We ran PBEsol on Al<sub>2</sub>InPAs<sub>2</sub> in Cm and found that its bulk elastic modulus is 71 GPa.
When Th<sub>2</sub>ZnMgN<sub>4</sub> in Pmm2 is calculated with PET-OMat-S+D3(BJ) (machine-learned potential), the bulk elastic modulus is 107 GPa.
When Al<sub>4</sub>TiY in F-43m is calculated with HSE06, the bulk elastic modulus is 99 GPa.
We ran EAM (force field) on CoMo3 in Immm and found that its bulk elastic modulus is 184 GPa.
When Ru<sub>4</sub>Sc<sub>2</sub>BCSi<sub>2</sub> in Amm2 is calculated with PET-OMat-S (machine-learned potential), the bulk elastic modulus is 192 GPa.
We ran MACE-MPA-0 (machine-learned potential) on In<sub>6</sub>TiHfSc<sub>4</sub> in I4/mmm and found that its bulk elastic modulus is 76 GPa.
When HfLu<sub>2</sub>MgO<sub>6</sub> in R3 is calculated with PBEsol, the bulk elastic modulus is 148 GPa.
When MoWHfTa in F-43m is calculated with PET-OMAD-S (machine-learned potential), the bulk elastic modulus is 187 GPa.
We ran PET-OMAD-S (machine-learned potential) on TaAg<sub>3</sub>Se<sub>2</sub>Te<sub>2</sub> in Cmm2 and found that its bulk elastic modulus is 23 GPa.
When AlTa<sub>2</sub>Zr<sub>3</sub> in Cmmm is calculated with PET-MAD-S 1.6 (machine-learned potential), the bulk elastic modulus is 103 GPa.
When CoCuIn3 in P3m1 is calculated with SevenNet-0 (machine-learned potential), the bulk elastic modulus is 93 GPa.
We ran r²SCAN on FrPtClF5 in Cm and found that its bulk elastic modulus is 11 GPa.
When Al<sub>2</sub>In<sub>5</sub>Sb<sub>3</sub>As<sub>4</sub> in R3m is calculated with PET-OMAD-S (machine-learned potential), the bulk elastic modulus is 50 GPa.
When ordered Nb<sub>0.5</sub>Ta<sub>0.5</sub>Mo<sub>2</sub> in Cmm2 is calculated with SevenNet-l3i5 (machine-learned potential), the bulk elastic modulus is 234 GPa.
When CdLi<sub>2</sub>SiS<sub>2</sub>Te<sub>2</sub> in Fmm2 is calculated with SevenNet-0+D3(BJ) (machine-learned potential), the bulk elastic modulus is 32 GPa.
When Mg<sub>3</sub>CdS<sub>3</sub>Se in R3m is calculated with PBEsol, the bulk elastic modulus is 56 GPa.
We ran PBEsol on LiNbO3-type magnesium metastannate and found that its bulk elastic modulus is 165 GPa.
We ran PBEsol on NiRu<sub>3</sub>Ti<sub>2</sub> in R-3m and found that its bulk elastic modulus is 238 GPa.
We ran PBEsol on Li2BaAsP in I4mm and found that its bulk elastic modulus is 45 GPa.
When CaCsSbCl<sub>6</sub> in P312 is calculated with PET-OMat-S (machine-learned potential), the bulk elastic modulus is 12 GPa.
When LaIrSiO in P4/nmm is calculated with MACE-MPA-0 (machine-learned potential), the bulk elastic modulus is 150 GPa.
We ran SevenNet-0 (machine-learned potential) on ZnLi<sub>4</sub>N<sub>2</sub> in R-3m and found that its bulk elastic modulus is 68 GPa.
When MgCa<sub>3</sub>Te<sub>4</sub> in Pm-3m is calculated with PET-OMAD-S (machine-learned potential), the bulk elastic modulus is 37 GPa.
We ran PET-OMAD-S (machine-learned potential) on AuCaAs in I4<sub>1</sub>md and found that its bulk elastic modulus is 69 GPa.